Simulation summary

formula & symmetry & system & functional & formation energy [eV] \\
\hline
Ti7WC4 & R3m & neutral C interstitial, 24-atom cell, from the pure elements & r2SCAN & -2.4 \\